Calculated properties

Within ωB97M-V//r²SCAN+rVV10, methoxo(methyl)bis(methylcyclopentadienyl)hafnium adsorbed on a full inhibitor layer of acetylacetone (enol) (bound by Hacac + NH2* → C5H7O2* + NH3; 3.4 per nm²), less one molecule per cell, on a-Si3N4 surface bearing 4.3 NH2 groups and 4.3 NH groups per nm² (1.16 nm² supercell) (remark: not checked against measurements; one patch of a glass that a learned potential made; the slab has a lower form) is found to have an energy of molecular adsorption, with negative values meaning bound of -1.09 eV.
Within r²SCAN+rVV10, bis(ethylcyclopentadienyl)ruthenium adsorbed on a full inhibitor layer of butylamine (bound by BuNH2 → C4H10N* + ½ H2; 5.6 per nm²), less one molecule per cell, on clean TiN(100) surface (1.78 nm² supercell) (remark: not checked against measurements) is found to have an energy of molecular adsorption, with negative values meaning bound of -0.90 eV.
Within rev-vdW-DF2//r²SCAN+rVV10, tricarbonyl(trimethylenemethane)ruthenium adsorbed on a full inhibitor layer of hexanethiol (bound by HexSH → C6H13S* + ½ H2; 5.7 per nm²) on clean Ru(0001) (1.57 nm² supercell) (remark: not checked against measurements) is found to have an energy of molecular adsorption, with negative values meaning bound of -0.25 eV.
MoCl5 adsorbed on a full inhibitor layer of CF3COOH (bound by CF3COOH → C2OF3* + O* + ½ H2; 3.9 per nm²), less one molecule per cell, on bare Mo(110) (1.54 nm² cell) was studied in rev-vdW-DF2//r²SCAN+rVV10 (remark: not checked against measurements; the inhibitors move aside, over an unknown barrier), where its energy of molecular adsorption, with negative values meaning bound equals -1.78 eV.
Within ωB97M-V//r²SCAN+rVV10, tricarbonyl(1,3-cyclohexadiene)ruthenium adsorbed on amorphous HfO2 film surface with an areal OH density of 6.7/nm² (1.19 nm² supercell) (remark: not checked against measurements; one patch of a glass that a learned potential made) is found to have an energy of molecular adsorption, with negative values meaning bound of -1.13 eV.
Within optB88-vdW//r²SCAN+rVV10, H2 adsorbed on a full inhibitor layer of benzotriazole (bound by benzotriazole + OH* → C6H4N3* + H2O; 3.6 per nm²) on amorphous Al2O3 film surface with an areal OH density of 7.2/nm² (1.11 nm² supercell) (remark: r2SCAN+rVV10 missed its lab check on layers' densities and losses; includes a surface proton's move; one patch of a glass that a learned potential made; the slab has a lower form) is found to have an energy of molecular adsorption, with negative values meaning bound of -0.19 eV.
Within r²SCAN+rVV10, tetrakis(dimethylamido)hafnium adsorbed on a full inhibitor layer of ethanethiol (bound by EtSH → C2H5S* + ½ H2; 6.1 per nm²) on bare W(110) (1.48 nm² cell) (remark: not checked against measurements) is found to have an energy of molecular adsorption, with negative values meaning bound of -0.55 eV.
Within r²SCAN+rVV10, MoO2Cl2 adsorbed on a full inhibitor layer of trimethoxy(propyl)silane (bound by Si(nPr)(OMe)3 → SiC5H13O2* + CH3O*; 1.3 per nm²), less one molecule per cell, on bare C54 TiSi2(001) surface (1.57 nm² supercell) (remark: not checked against measurements; the slab has a lower form) is found to have an energy of molecular adsorption, with negative values meaning bound of -5.08 eV.
Mo(CO)6 adsorbed on a full inhibitor layer of HCOOH (bound by HCOOH + OH* → CHO2* + H2O; 4.1 per nm²), less one molecule per cell, on amorphous SiO2 film surface with an areal OH density of 4.1/nm² (1.45 nm² supercell) was studied in HSE06-D3(BJ)//r²SCAN+rVV10 (remark: not checked against measurements; one patch of a glass that a learned potential made; the slab has a lower form), where its energy of molecular adsorption, with negative values meaning bound equals -0.79 eV.
Within rev-vdW-DF2//r²SCAN+rVV10, bis(ethylcyclopentadienyl)ruthenium adsorbed on a full inhibitor layer of acetic acid (bound by AcOH → C2H3O2* + ½ H2; 6.7 per nm²) on clean Cu(111) (1.48 nm² supercell) (remark: not checked against measurements) is found to have an energy of molecular adsorption, with negative values meaning bound of -0.40 eV.
Within r²SCAN+rVV10, bis(ethylcyclopentadienyl)ruthenium adsorbed on a full inhibitor layer of acetylacetone (enol) (bound by Hacac + OH* → C5H7O2* + H2O; 2.8 per nm²) on wurtzite-type CoO(0001) surface with a bridging OH coverage of 5.7 nm⁻² (model of the native oxide of Co) (1.40 nm² supercell) (remark: not checked against measurements) is found to have an energy of molecular adsorption, with negative values meaning bound of -0.81 eV.
Within r²SCAN+rVV10, tetrakis(dimethylamido)titanium adsorbed on clean Co(0001) (0.84 nm² supercell) (remark: crowded by its periodic images) is found to have an energy of molecular adsorption, with negative values meaning bound of -2.25 eV.
MoF6 adsorbed on bare cubic TaN(100), distorted (1.54 nm² supercell) was studied in optB88-vdW//r²SCAN+rVV10 (remark: not checked against measurements; a structure isn't fully relaxed; its electronic state is in doubt; the ideal slab's distortion is peculiar to this cell), where its energy of molecular adsorption, with negative values meaning bound equals -5.11 eV.
Within HSE06-D3(BJ)//r²SCAN+rVV10, Mo(CO)6 adsorbed on model native oxide of Cu: Cu2O(100), bridging OH coverage 5.6 per nm² (1.43 nm² supercell) (remark: not checked against measurements) is found to have an energy of molecular adsorption, with negative values meaning bound of -0.67 eV.
HfCl4 adsorbed on a full inhibitor layer of trimethoxy(propyl)silane (bound by Si(nPr)(OMe)3 + H* → SiC5H13O2* + CH4O; 2.3 per nm²) on hydroxylated m-ZrO2(-111) slab carrying 4.5 bridging OH per nm² (1.33 nm² supercell) was studied in ωB97M-V//r²SCAN+rVV10 (remark: not checked against measurements; includes a rearrangement of the surface), where its energy of molecular adsorption, with negative values meaning bound equals -0.45 eV.
Within r²SCAN+rVV10, (cyclopentadienyl)tris(dimethylamido)hafnium adsorbed on Si(100)-2×1:H, with a single H on every dimer atom (1.18 nm² supercell) (remark: not checked against measurements) is found to have an energy of molecular adsorption, with negative values meaning bound of -0.66 eV.
Within optB88-vdW//r²SCAN+rVV10, tetrakis(dimethylamido)hafnium adsorbed on a full inhibitor layer of butylphosphonic acid (bound by BuPO3H2 + OH* → PC4H10O3* + H2O; 3.4 per nm²), less one molecule per cell, on amorphous TiO2 film surface with an areal OH density of 4.1/nm² (1.46 nm² supercell) (remark: not checked against measurements; a better pose may have been missed; one patch of a glass that a learned potential made; the adsorbed precursor has a lower state, perhaps behind a barrier; the reference layer relaxed to a lower form) is found to have an energy of molecular adsorption, with negative values meaning bound of -1.02 eV.